Calculated properties

[rev-vdW-DF2] interstitial nitrogen in the subsurface region of stepped Ir(211), 1.4 N atoms/nm², most stable site 2.15 to 4.3 Å deep: lowest of the three N normal-mode frequencies in a rigid host = 685 1/cm, vibrational wavenumber of N in the frozen host (intermediate mode of three) = 705 1/cm, N vib. freq. (fixed host, max. of 3 modes) = 750 1/cm
[r²SCAN+rVV10//rev-vdW-DF2] reaction Ta((CH3)3CN)(NH3)* → Ta((CH3)3CNH)(NH2)* on N-terminated ε-TaN(10-11) (remark: this method puts whole depositions too far uphill): energy change of the surface reaction, each species adsorbed on its own = -0.57 eV
[transition-state theory on optB88-vdW//r²SCAN+rVV10] clean Cu(111), reaction Ta(NMe2)5 → Ta(NMe2)4* + NMe2* (Ta(NMe2)5 = pentakis(dimethylamido)tantalum) at a full inhibitor layer of acetic acid (bound by AcOH → C2H3O2* + ½ H2; 6.7 per nm²), 1.48 nm² cell, gas at 10 Pa (remark: not checked against measurements; a product has no bond to the surface, and might desorb; a surface atom is drawn up, over an unknown barrier; from a constrained structure, not a true saddle; the inhibitors move aside, over an unknown barrier; the product can fall back, so it assumes a further step that takes 1 s; with estimated vibrations): lg(r_net / s⁻¹) per site, competing pathways excluded, T = 150 °C = -28.7, lg(r_net / s⁻¹) per site, competing pathways excluded, T = 250 °C = -26.1, lg(r_net / s⁻¹) per site, competing pathways excluded, T = 350 °C = -24.3
[r²SCAN ΔSCF on r²SCAN+rVV10 geometries] bare TiN(100), C atom (bonded to 3 H and O) of intact adsorbed MeOH, coverage 0.86 per nm² (remark: not checked against measurements): core-level C 1s binding-energy shift (relative to C bonded to 3 H and O in gaseous MeOH, after adding the adsorbate-free surface's work function) = -1.88 eV, initial-state part of the C 1s shift (relative to C bonded to 3 H and O in gaseous MeOH, after adding the adsorbate-free surface's work function) = 0.74 eV, final-state (screening) part of the C 1s shift (relative to C bonded to 3 H and O in gaseous MeOH, after adding the adsorbate-free surface's work function) = -2.62 eV
[rev-vdW-DF2] the reaction CO2* → CO* + O* on Si-terminated CoSi2(111) precovered with 3.6 CO per nm², 1.12 nm² cell (remark: this method missed its lab check on clean surfaces' barriers; any barrier to entering the layer is left out): Ea,app (from the gas-phase reactant) = -0.02 eV
[HSE06 on r²SCAN geometries] amorphous oxide of Ga and Zn in the atomic ratio 1:5, O atom (bonded to 1 Ga and 3 Zn; to 1 Ga and 2 Zn without the defect; 3.92 Å from the defect) at an O vacancy holding two H (charge +2; as one H on metal and a hydroxyl; the missing O was bonded to 4 Zn; nearest metals Zn at 2.1 Å, Zn at 2.2 Å, Zn at 2.3 Å, Zn at 2.8 Å and Zn at 3.7 Å) (remark: such values missed their lab check; a learned potential made the glass; the sign means little, as η is near 1): ¹⁷O quadrupole coupling C_Q (eQV_zz/h) = 1.85 MHz
[PBEsol on r²SCAN geometries] hexagonal TaSi2 (P6222), substitutional As on the Si site at a stacking fault on the (0001) plane, with a shift of 1/6[2-1-10] (remark: not checked against measurements): ΔE_seg (site adjacent to the fault plane, nearest position, negative = segregation favored) = -0.139 eV, minimum segregation energy among sites near the fault, negative if attractive = -0.271 eV
[ωB97M-V//r²SCAN+rVV10] AlMe3 adsorbed on hydroxylated monoclinic HfO2(001), with 7.6 bridging OH per nm², coverage 0.95 per nm², intact (remark: not checked against measurements; counts from the monomer, though the vapour can be largely dimers): adsorption energy (negative if bound) = -1.82 eV
[transition-state theory on rev-vdW-DF2//r²SCAN+rVV10] Si(100) 2×1 with both atoms of every dimer bearing one Cl, etch step (*Ge)SiCl3 + *Ge-Cl → *Ge-*Ge + SiCl4(g) (SiCl4 leaving, with a neighbour's Cl; once the site has reacted with 2 Cl2; Ge in place of three of the site's Si neighbours), 1.18 nm² cell (remark: r2SCAN+rVV10 missed its lab check on barriers; includes the strain of a crowded layer): log10[k(25 °C)/s⁻¹] for crossing the barrier = 7.9, log10[k(250 °C)/s⁻¹] for crossing the barrier = 10.1, log10[k(600 °C)/s⁻¹] for crossing the barrier = 11.3
[ωB97M-V without VV10//ωB97X-D3(BJ)] gaseous RuO2H2, name: dihydridodioxoruthenium: μ_tot = 0.86 D
[PBE0-D3(BJ)/SMD//B3LYP-D4] the aqueous cleavage of the Ga-P bond of Ga(OH)2(H2O)-PH2 (a cluster model of GaP) by HF, 6 further explicit waters, etchant at 1 mol/L, a path on which the metal first binds the new group (remark: this method missed its lab check; the metal has fewer neighbors than in many solids, so may react far more easily than its film; the metal may hold too few waters; ωB97M-V's barriers on metals are below measured ones): Gibbs free energy of activation ΔG‡ at 25 °C for the greatest climb from the reactants or any previously reached minimum = 62.0 kJ/mol, log10 of the reaction rate per bond in 1/s from the Eyring equation at 25 °C with 1 M etchant = 1.9
[PBEsol on HSE06 geometries] wurtzite GaN, germanium atom occupying a gallium lattice site next to the gallium vacancy (Ge_Ga–V_Ga), charge +1, spin 3/2, about C1 symmetry, nucleus: Ga with 4 N at 1.92 to 1.97 Å, 5.18 Å from the atom with the most spin (remark: the ground state is unsure; the isotropic part lacks core polarization): isotropic hf interaction constant a of ⁶⁹Ga = -31.2 MHz, dipolar hyperfine coupling T(⁶⁹Ga) (A∥ = A_iso + 2T) = -0.63 MHz